- MgNi3C(100) in Pm-3m: r²SCAN (remark: on the MgNi side of (100), nearest to Ni) kinetic barrier to dissociative adsorption of H2 gas with the r2SCAN meta-GGA 0.12 eV, ETS for H2 dissociation in r2SCAN 0.12 eV, energy of dissociatively adsorbed H2 with adjacent fragments, using the r²SCAN functional -1.34 eV
- ZrTiSi3Sb in Cmcm, (010) surface: r²SCAN (remark: on (010), nearest to Sb) kinetic barrier to dissociative adsorption of H2 gas with the r2SCAN meta-GGA 0.99 eV, ETS for H2 dissociation in r2SCAN 0.99 eV, energy of dissociatively adsorbed H2 with adjacent fragments, using the r²SCAN functional 0.08 eV